Simulation summary

Ti_Hf substitution in the TiN(001)/amorphous HfO2/TiN(001) sandwich containing 5.2 extra O per nm², 9.6 Å from the electrode's outer plane at interface 2, in the amorphous HfO2, at a site bonded to 7 O, 8.6×10¹³ per cm² by HSE06 (remark: one site in one model; a hybrid's energy for a metal is a doubtful reference; not checked against measurements) -> formation energy at the electrode's Fermi level (against hcp Ti and hcp Hf) 1.52 eV